Compound	Space group	Method	ΔH$_f$ [eV per atom]
trigonal Pt$_2$AgH	P$\bar{3}$m1	r2SCAN+rVV10	0.08